diamond cubic Si [Fd-3m], interstitial Ge, net spin 1 μB at charge +1 and 0 μB at charge 0, in a metastable form at charge 0; HSE06 + one-dimensional multiphonon theory (remark: one charge is never the lowest (negative U); from an extrapolated curve; near or past the s-wave limit, so it only shows fast capture; such values missed their lab check badly, and real capture can be far faster); direct multiphonon capture cross-section at 300 K (electron capture at charge +1) 7.8e-13 cm²; direct multiphonon capture cross-section at 150 K (electron capture at charge +1) 1.2e-12 cm²; direct multiphonon capture cross-section at 450 K (electron capture at charge +1) 5.3e-13 cm²; direct multiphonon capture coefficient at 300 K (electron capture at charge +1) 1.6e-05 cm³/s; activation energy of the capture cross-section near 300 K (electron capture at charge +1) -0.02 eV
rhombohedral ZnInGaO₄ [R3m], Mg substituting for In, ordered structure, +1 charge state, defect concentration 1×10²⁰ cm⁻³, electron-phonon scattering neglected; PBEsol (partly with r²SCAN force constants) + T-matrix and Boltzmann transport (remark: the same calculation in r2SCAN missed its lab check on dopants that give free carriers; the defect's scattering is probably a little low; the real, disordered material conducts heat much less well); mean phonon-defect scattering rate from the force-constant change alone (0.5 THz) 0.097 ns⁻¹; mean phonon-defect scattering rate from the force-constant change alone (1 THz) 1.6 ns⁻¹; mean phonon-defect scattering rate from the force-constant change alone (1.5 THz) 11 ns⁻¹; mean phonon-defect scattering rate from the force-constant change alone (2 THz) 34 ns⁻¹; mean phonon-defect scattering rate from the force-constant change alone (3 THz) 63 ns⁻¹; mean phonon-defect scattering rate from the force-constant change alone (4 THz) 81 ns⁻¹
gaseous AlMe(OMe)⁻, anion of: methoxo(methyl)aluminium; ωB97M-V//ωB97X-D3(BJ); ground-state spin multiplicity 1
cubic Mo [Im3̄m], Al-Al pair (Al on Mo's site), supercell of 108 sites, pair distance 3.15 Å, ideal sites 3.15 Å apart, 4 shared host neighbours; r2SCAN (remark: this method missed its lab check on indium's pairs in Cu and Ag); binding energy (positive if they attract) -0.237 eV
aluminum-doped HfO₂/SiO₂ on (001) silicon, O atom (bonded to 2 Si at 1.60 to 1.64 Å with an angle of 152°; 3.3 Å from the defect's centre; 1.0 Å into the amorphous SiO2 from the Si/SiO2 interface at the channel's upper face) at a Si dangling bond (backed by three Si) (charge 0; spin moment 1 μB; 0.7 Å into the Si from the Si/SiO2 interface at the channel's upper face) in a stack; PBEsol ΔSCF on HSE06 geometries (remark: atoms' shifts narrowly missed their lab check; one small model of the interface; the mean of any spin-split line); core-level O 1s binding-energy shift (relative to the same atom without the defect) -0.05 eV
amorphous indium gallium zinc oxide with an atomic ratio of In:Ga:Zn = 2:1:3, O atom (neighbours Zn at 2.00 Å (which has 4 O), In at 2.13 Å (5 O), Zn at 2.14 Å (4 O), Zn at 2.14 Å (5 O); 2.81 Å from the defect) at an O vacancy holding one H (charge +1; as H on metal; the missing O was bonded to 2 In and 1 Zn; nearest metals Zn at 1.8 Å, In at 2.0 Å, In at 2.3 Å, In at 3.3 Å and Zn at 3.5 Å); r2SCAN (remark: such values missed their lab check; a learned potential made the glass); quadrupole coupling C_Q of ¹⁷O -0.88 MHz; field-gradient asymmetry η 0.81
4H-SiC [P63mc], vacancy of C next to a vacancy of C, 4H polytype, charge +1, spin 1/2, on the hexagonal site of C and the quasi-cubic site of C, about Cs symmetry, nucleus: Si with 4 C at 1.88 to 1.90 Å, 3.05 Å from the atom with the most spin, mean of 2 alike; r²SCAN on HSE06 geometries (remark: the isotropic part lacks core polarization); isotropic ²⁹Si hyperfine coupling a -21.3 MHz; axial ²⁹Si hyperfine coupling b (A∥ = a + 2b) -2.53 MHz
antipolar Pbca phase of HfO₂ with La and Nb substituted on 12.5% and 12.5% of the cation sites, respectively, fully relaxed Hf₂₄La₄Nb₄O₆₄ supercell, one special quasi-random structure; LDA (remark: not checked against measurements); calculated band gap (counting any defect levels) 2.63 eV
3C-SiC (F-43m) with Sn on 3.7% of the Si sites (1.8×10²¹ cm⁻³), periodic array of neutral dopants, at the undoped r2SCAN lattice, no spin-orbit coupling; TASK on r²SCAN geometries (remark: not checked against measurements); shift on doping of the lowest level into which the valence band edge splits -0.559 eV; spectral weight of the lowest level into which the valence band edge splits 9 %; shift on doping of the second-lowest level into which the valence band edge splits 0.061 eV; spectral weight of the second-lowest level into which the valence band edge splits 88 %
antipolar orthorhombic (Pbca) HfO2 with uncompensated vacancies on 4.69% of the O sites, stress-free, Hf32O61 cell; r²SCAN+rVV10; effective coordination number of Hf 6.5; mean bond length of Hf 2.129 Å; effective coordination number of O 3.4; mean bond length of O 2.127 Å
freestanding ZnO thin film with (112̄0) orientation and 10 cation layers derived from the wurtzite structure (P63mc), H₂O adsorbed on both faces, 4 per 29 Å² on each; one-shot HSE06 on r²SCAN+rVV10 orbitals and geometries (remark: the same calculation in r2SCAN+rVV10 missed its lab check); surface energy (mean of both faces, relative to the crystal and free H2O at 0 K) -0.58 J/m²; energy change from the bare film (per H2O taken up, negative if favorable) -0.733 eV
formation of [RuO(NH₃)(H₂O)₄]²⁺ from [RuO(H₂O)₅]²⁺ and NH₃ in aqueous solution with release of H₂O; r²SCAN-D4/SMD//B3LYP-D4 with no outer waters (remark: not checked against measurements, and ωB97M-V/SMD's mean absolute error on binding constants is 8.1 log units); log10 of the equilibrium constant at 25 °C 12.8
amorphous SiO2 with 1.4 free OH per nm², etch step (*O)2SiF2 + HF(g) → (*O)SiF3 + *OH (HF breaking the Si-O back bond; once the site has reacted with 1 HF), at the Si that starts bonded to F at 1.58, F at 1.58, O at 1.59 and O at 1.60 Å, whose 1.60 Å bond breaks, 1.45 nm² cell; transition-state theory on HSE06-D3(BJ)//r²SCAN+rVV10 with a CCSD(T) cluster correction (remark: r2SCAN+rVV10 missed its lab check on barriers; one patch of a glass that a learned potential made; one site of one small amorphous model; the surface is metastable, as it has a lower form); log10 of the rate of crossing the barrier in s⁻¹ (from the gas at 1 Torr, per free site, 25 °C) -9.3; log10 of the rate of crossing the barrier in s⁻¹ (from the gas at 1 Torr, per free site, 250 °C) -4.3; log10 of the rate of crossing the barrier in s⁻¹ (from the gas at 1 Torr, per free site, 600 °C) -1.6; log10 of the rate constant of crossing the barrier in s⁻¹ (from the adsorbed state, 25 °C) -5.7; log10 of the rate constant of crossing the barrier in s⁻¹ (from the adsorbed state, 250 °C) 2.0; log10 of the rate constant of crossing the barrier in s⁻¹ (from the adsorbed state, 600 °C) 6.0
CH₃CH(CH₃)NCHC(ads) → CH₃C(CH₃)NCHC(ads) + H(ads) on Si-terminated NiSi₂(111); rev-vdW-DF2 (remark: not checked against measurements); reaction energy (each species adsorbed separately) 0.86 eV
bare W(110), surface W atom (bonded to 10 W, and to B and 2 Cl of the adsorbate; 0.2 Å above the adsorbate-free surface's top heavy atom) beside reacted BCl3 (split into BCl (on W) and 2 × Cl (on W)), coverage 0.88 per nm²; r²SCAN ΔSCF on r²SCAN+rVV10 geometries (remark: its lab check passed, but had no case like this; other products may be lower); core-level W 4f7/2 binding energy (from the Fermi level, calibrated to one measured line) 31.50 eV; core-level W 4f7/2 binding-energy shift (relative to the substrate's own line) 0.11 eV; initial-state part of the W 4f7/2 shift (relative to the substrate's own line) 0.35 eV; final-state (screening) part of the W 4f7/2 shift (relative to the substrate's own line) -0.24 eV
one H2 molecule on free-standing monolayer 1H-MoS2 with O in place of one S of the upper face; RPBE-D3(0) on r²SCAN+rVV10 geometries (remark: r2SCAN+rVV10 missed its lab check on the few such cases measured); adsorption energy (in its physisorption well on the upper side, negative if bound) -0.096 eV
amorphous indium-zinc oxide (1:5 In:Zn), In atom (bonded to 5 O; to 6 O without the defect; 2.51 Å from the defect) (the higher in shift of 2 such) at an O vacancy (charge +2; the missing O was bonded to 3 In and 2 Zn; nearest metals In at 2.5 Å, In at 2.5 Å, Zn at 2.5 Å, In at 2.6 Å and Zn at 2.7 Å); r2SCAN (remark: not checked against measurements; a learned potential made the glass; without the cell's charged background, about 0.2 eV higher per unit of positive charge; with the core hole its sign may differ); initial-state In 1s binding-energy shift (relative to its element's mean in the defect-free film) 0.29 eV; initial-state In 1s binding-energy shift (relative to the same atom without the defect) 0.48 eV
O in place of one Cu atom 3.6 Å below the Cu(100) surface, O relaxes off the site; BEEF-vdW on rescaled rev-vdW-DF2 geometries (remark: the same calculation in rev-vdW-DF2 missed its lab check on pure metals); substitution energy (O taken from gaseous H2O minus H2, Cu returned to solid Cu) 2.64 eV; segregation energy (from the like site 5.4 Å deep, negative if this site is favored) 0.07 eV
the gas-phase dissociative electron attachment e⁻ + HfCpCl3 → HfCpCl2⁻ + Cl; ωB97M-V//ωB97X-D3(BJ) (remark: not checked against measurements; a ground state's spin is unsure); thermochemical threshold energy at 0 K 4.33 eV
CHCHC(O)CHCCHC* + O* → CCHC(O)CHCCHC* + OH* step on the (0001) surface of Ru; rev-vdW-DF2 (remark: not checked against measurements); reaction energy (each species adsorbed separately) 0.38 eV
initially bare monoclinic HfO₂ (1̄11) surface at a HF coverage of 1.5 nm⁻², 1.31 nm² slab cell; r²SCAN+rVV10 (remark: from a provisional projection); mean H-O ICOHP (added H bonded to 1 O) -9.29 eV; mean H-O bond order ICOBI (added H bonded to 1 O) 0.78
Al(iPr-amd)(CH₃)₂ on the Al/Ni-terminated NiAl(110) surface, iPr-amd: N,N'-diisopropylacetamidinate; detailed balance with unit sticking on optB88-vdW//rev-vdW-DF2 (remark: the same calculation in rev-vdW-DF2 missed its lab check on binding energies); log10 of the desorption rate constant in s⁻¹ (200 °C) 8.0; log10 of the desorption rate constant in s⁻¹ (300 °C) 9.8; log10 of the desorption rate constant in s⁻¹ (400 °C) 11.0
one Zr atom on free-standing graphene with a trivacancy, where it lands, in a periodic sheet of 69 atoms; r²SCAN+rVV10; work function (on the atom's side) 4.20 eV
cubic BAs [F4̄3m], Frank partial of interstitial type, Burgers vector 1/3⟨111⟩, line along ⟨110⟩, fault plane (111), core structure: 5/7 ring, with every atom fourfold, dipole array with cores 17 Å apart; r2SCAN (remark: not checked against measurements; the cell has little or no gap, so it may not be converged); core energy (core radius b, mean of the As and B cores) 1.524 eV/Å; line energy (core, elastic and stacking fault parts, mean of the As and B cores) 1.951 eV/Å
Si vacancy near the HfO₂/Si(001) interface, 3.1 Å into the Si from interface 1, the upper (001) face of Si against HfO2, at a site bonded to 4 Si, Fermi level at the VBM of Si, against Si; HSE06 (remark: one site in one model; includes a wider rearrangement of the stack; not converged with the cell's size; not checked against measurements); formation energy (charge +2) 1.89 eV
gas-phase dissociation CoCp(OH2) → Co(OH2) + Cp; ωB97M-V//ωB97X-D3(BJ) (remark: not checked against measurements); bond dissociation energy at 0 K 3.25 eV
BPSG oxide with atomic ratios B/Si = 3/14 and P/Si = 2/14 (simulation cell Si₂₈B₆P₄O₇₅), one HCl molecule; rev-vdW-DF2 on r²SCAN+rVV10 geometries (remark: not checked against measurements; the glass is a bond-switching model; for the intact gas, which may also react with the glass); solution energy at the lowest site (from the free gas, negative if bound, median over 5 cells) -0.48 eV
reaction MoO2Br2(g) + 5/2 Si2H6(g) → MoSi2(s) + SiBr2(g) + 2 SiO(g) + 15/2 H2(g); ωB97M(2) with measured sublimation enthalpies and rev-vdW-DF2's formation energy of the solid (remark: the same calculation in ωB97M-V missed its lab check); reaction enthalpy at 298 K 0.11 eV
orthorhombic PdSi [Pnma], Si on Pd's site paired with interstitial Pd, energetically most favorable configuration among those sampled; PBEsol + dilute-defect thermodynamics with r²SCAN vibrations (remark: not checked against measurements); log10 of the equilibrium concentration per lattice site at 400 °C (stoichiometric crystal) -17.1; log10 of the equilibrium concentration per lattice site at 400 °C (0.2 at.% excess Pd) -21.5; log10 of the equilibrium concentration per lattice site at 400 °C (0.2 at.% excess Si) -13.0
an O vacancy with added 2 F near the interface of amorphous HfO2 on amorphous InGa3Zn2O8, 0.1 Å into the amorphous HfO2 from interface 2; HSE06 (remark: one site in one model; shallow levels aren't counted; includes a wider rearrangement of the stack); stable charge with the Fermi level at the VBM of amorphous InGa3Zn2O8 2 e; stable charge with the Fermi level at the CBM of amorphous InGa3Zn2O8 0.00 e
removal of one chlorine atom from an isolated HfHCl₃ molecule to leave HfHCl₂; ωB97M-V//ωB97X-D3(BJ) (remark: not checked against measurements); bond dissociation energy at 0 K 5.41 eV
gas-phase dissociation SiF3(Me-amd) → SiF2(Me-amd) + F, Me-amd: N,N'-dimethylacetamidinato; B2GP-PLYP-D3(BJ)//ωB97X-D3(BJ) (remark: not checked against measurements); bond dissociation energy at 0 K 6.88 eV